Simulation summary

According to PBEsol+SOC, WFe2Ni (P4/mmm) has a total magnetic moment per atom of 0.41 μ_B/atom.
At the MS-PBEl level, FeNiSn (F-43m) shows a total magnetic moment per atom of 1.22 μ_B/atom.